Calculated properties

Formula  Space group  Case  Functional  Result
ordered PbS0.25Se0.25Te0.5  Imma, orthorhombic  Imma order with 62% unlike pairs  r2SCAN meta-GGA  directionally averaged hole effective mass (harmonic mean) 0.110 m_e; E − E(Cmmm ordering) -10.62 meV atom⁻¹
C26H26Br2N2S3  P-1  -  DSH  theoretical electronic band gap 2.1 eV
KMoBr6  R-3m, rhombohedral  on the lattice of RbMoBr6  MS0  net magnetization 0.1 Bohr magnetons per atom
MnAl6  Cmcm, orthorhombic  -2.4% uniaxial strain along [010]  PET-OMat-S (machine-learned potential)  total energy per atom referenced to zero strain 4.207 meV atom⁻¹; uniaxial stress (tension positive) -3.630 GPa
MgCd3Se3Te  Pmm2  -1% biaxial strain in the (001) plane  DFT (PBEsol)  average volume per atom 23 Å3/atom
Co2AgCu3  P4/mmm, tetragonal  -  r2SCAN+rVV10  theoretical electronic band gap 0.0 eV
Sc3InO  Pm-3m, cubic  +1% uniaxial strain along [111]  OFR2  mean density of states in a window of roughly ±0.2 eV centred on E_F 0.668 states/eV per atom; total energy per atom referenced to zero strain 0.849 meV atom⁻¹; uniaxial stress (tension positive) 1.700 GPa
CsNO2  P3121, trigonal  -  revM06  theoretical electronic band gap 6.5 eV